Computed values

Crystal	Case	Method	Total magnetic moment per atom [Bohr magnetons per atom]
Sc2TaNbGe2	thin (001)-oriented layer, thickness ≈ 15 Å, Ti substituted for the outermost Sc	PBEsol	0.09